DFT results

| compound | case | functional | remark | IR intensity per cell with the field normal to the surface [km/mol] |
|---|---|---|---|---|
| α-cristobalite SiO2(101) slab bearing 4.9 single silanols (≡Si-OH) per square nanometer of surface | band of the O-H stretch of weakly hydrogen-bonded OH bonded to Mg and Si (one mode per cell) at the reacting site after the step Mg-O-H* + Hf(NMe2)4 → Mg-O-Hf(NMe2)3* + HNMe2 (earlier: MgCp2 binds at O-H and loses Cp as CpH, then H2O replaces the grafted group's Cp with OH, releasing CpH), computational cell 1.6 nm² in area | DFT-PBEsol | not checked against measurements; the product may have lower forms | 2.5 |
| H-saturated Si(100)-2×1 (two H per dimer, one on each Si) | band of the skeletal bend at Si bonded to C, two O and Si (mixed with the skeletal bend at Si bonded to four Si; the higher in wavenumber of 2 such; one mode per cell) at the reacting site after the step Si-H* + Si(nPr)(OMe)3 → Si-Si(nPr)(OMe)2* + MeOH, computational cell 1.2 nm² in area | rev-vdW-DF2 | not checked against measurements; the product may have lower forms | 1.6 |
| a-InGaZnO4 (6.9 OH/nm²) | band of the O-H stretch of weakly hydrogen-bonded OH bonded to two Zn (one mode per cell) at the reacting site after the step O-H* + TiCl4 → O-TiCl3* + HCl, computational cell 1.2 nm² in area | rev-vdW-DF2 | not checked against measurements; one small patch, and a learned potential made the glass; the product may have lower forms | 22 |
| β-Si3N4(10-10) with surface densities of 4.5 nm⁻² for NH2 and 4.5 nm⁻² for NH | band of the symmetric C-H stretch of CH3 bonded to N (the lower in wavenumber of 2 such; one mode per cell) at the reacting site after the step N-H* + Hf(NMe2)4 → N-Hf(NMe2)3* + HNMe2, computational cell 1.3 nm² in area | r²SCAN+rVV10 | not checked against measurements; the product may have lower forms | 0.4 |